Calculations on O at an interstitial site in amorphous In-Ga oxide (In:Ga = 3:1 at. ratio) (mean over sites, Fermi level at the conduction band minimum, against ½O2) with HISS (remark: a learned potential made the glass; not checked against measurements, and a related check on crystals missed) yield a formation energy (charge 0) of 0.81 eV and a formation energy (charge -2) of -1.30 eV.
With HSE06 on r2SCAN geometries, we obtain for an O atom (bonded to 2 In and 1 Ga; 3.96 Å from the defect) at an O vacancy holding one H (charge +1; as H on metal; the missing O was bonded to 2 In and 1 Ga; nearest metals In at 2.1 Å, In at 2.4 Å, Zn at 2.6 Å, Ga at 2.7 Å and Zn at 3.1 Å) in amorphous In-Ga-Zn oxide (In:Ga:Zn = 2:1:1) (remark: such values missed their lab check; a learned potential made the glass) a quadrupole coupling C_Q of ¹⁷O of 5.32 MHz.
Calculations on a Zn atom (neighbours O at 2.04, 2.04, 2.06, 2.25 and 2.30 Å; nearest metal In at 3.01 Å; 2.76 Å from the defect) at interstitial H (charge +1; as a hydroxyl; nearest metals Zn at 2.4 Å, In at 2.7 Å, In at 2.7 Å, Zn at 2.8 Å and In at 2.9 Å) in amorphous In-Zn-O with In:Zn = 2:1 with HSE06 ΔSCF on r2SCAN geometries (remark: not checked against measurements; a learned potential made the glass; includes a lasting rearrangement of the glass; without the cell's charged background, about 0.2 eV higher per unit of positive charge) yield a core-level Zn 2p binding-energy shift (relative to its element's mean in the defect-free film) of 0.31 eV.
With PBEsol on rescaled r2SCAN geometries, we obtain for a free-standing (100) slab, 1.31 nm thick, of cobalt monosilicide (CoSi) in P213 (at 300 K, transport along the less conducting in-plane <100> axis, 24 atomic layers thick, two Co/Si surfaces each cut 0.87 Å above the adjacent Co/Si layer) (remark: not checked against measurements; functionals differ widely on its moments) a ballistic conductance per width (Fermi level shifted by -0.2 eV) of 4.24 G₀/nm, a ballistic conductance per width (Fermi level shifted by -0.1 eV) of 3.46 G₀/nm, a ballistic conductance per width (Fermi level shifted by +0.1 eV) of 4.65 G₀/nm and a ballistic conductance per width (Fermi level shifted by +0.2 eV) of 3.53 G₀/nm.